Calculated properties

ZrCo4Ge6 (I-42m), (001) surface, 4.3 Å film by PBEsol -> theoretical energy band gap 0.00 eV
InGaZnO4 (R3m), (11-20) surface, 5.0 Å film by HSE06+D3(BJ) (remark: doubtful: the cells may differ in a second way, such as a distortion that only some of them made, so their differences needn't come from the stated change) -> theoretical energy band gap 2.60 eV [experiment: bulk InGaZnO4 (phase not stated): band gap = 3.4 eV]
Ti2TaW2Mo4 (C2/m) by LDA -> theoretical energy band gap 0.00 eV
FeTi2O5 (Cmcm) by HISS -> theoretical energy band gap 2.98 eV
ordered Zr0.2Ti0.8 (#87), (100) surface, 13.1 Å thin film by HSE06 -> theoretical energy band gap 0.00 eV
Co3Al (#139) by LDA -> theoretical energy band gap 0.00 eV
La2RuSi (#160), (11-20) surface, 10.4 Å thin film by LDA -> theoretical energy band gap 0.00 eV
V7Cr (I4/mmm), (100) surface, 10.4 Å film by HSE06 -> theoretical energy band gap 0.00 eV
Mo2Cr3C2 (#12) by WC -> theoretical energy band gap 0.00 eV
CaAuInGa (#12), (100) surface, 15.6 Å thin film by HISS -> theoretical energy band gap 0.00 eV
Sc2S3 (R-3c), (10-10) surface, 7.4 Å film by HISS -> theoretical energy band gap 3.14 eV [experiment: bulk Sc2S3 (Fddd): band gap = 2.8 eV]
Cr4GeC2As (#187), (11-20) surface, 4.4 Å thin film by PBEsol -> theoretical energy band gap 0.00 eV
RhGa3 (#136), (100) surface, 12.9 Å thin film by HSE06 -> theoretical energy band gap 0.00 eV
CaZrIr2 (#123), (110) surface, 4.5 Å thin film by HSE06 -> theoretical energy band gap 0.00 eV
HfRuSi (#62), (100) surface, 6.4 Å thin film by r²SCAN+D3(BJ)-ATM -> theoretical energy band gap 0.00 eV
Zn3S2Te (#156), (11-20) surface, 5.9 Å thin film by HISS -> theoretical energy band gap 3.25 eV
ZrTi2Nb2N5 (#107), (110) surface, 6.5 Å thin film by HSE06 -> theoretical energy band gap 0.00 eV
LiScTiRuO6 (#4) by HSE06 -> theoretical energy band gap 1.53 eV
NaLiTe (#129), (100) surface, 6.7 Å thin film by rMS-RPBEl -> theoretical energy band gap 2.18 eV
CaLa2Cu2O6 (#139) by PBEsol+DMFT -> theoretical energy band gap 0.00 eV
BaMn2Ge2 (#139) by HSE06 -> theoretical energy band gap 0.00 eV
TaW5Au2 (#115) by HSE06 -> theoretical energy band gap 0.00 eV
half-Heusler ThRhSb, (110) surface, 4.7 Å thin film by HSE06 -> theoretical energy band gap 0.98 eV
GaS2 (#2), 2D slab, 1 ML by HISS -> theoretical energy band gap 2.77 eV
LiCrGe2O6 (#15), (001) surface, 10.2 Å thin film by HSE06 -> theoretical energy band gap 2.83 eV
TiVAl2 (#139), (100) surface, 11.6 Å thin film by HSE06 -> theoretical energy band gap 0.00 eV
1T-HfSe2 by r²SCAN -> theoretical energy band gap 0.81 eV [experiment: band gap = 1.1 eV]
Ba2MgF6, (100) slab, thickness t ≈ 8 Å (ordered-cell indices) by HSE06 -> theoretical energy band gap 7.63 eV
Y2GeCl2 (R-3m), sheet, 1 layer by r²SCAN -> theoretical energy band gap 0.37 eV
InGaAl3P5 (#44), (010) surface, 7.8 Å thin film by r²SCAN+D4 -> theoretical energy band gap 1.51 eV
BaAu2InSn (#119) by HSE06 -> theoretical energy band gap 0.00 eV
Pt2SSe2Te (#4), 2D slab, number of layers: 4 by LDA -> theoretical energy band gap 0.29 eV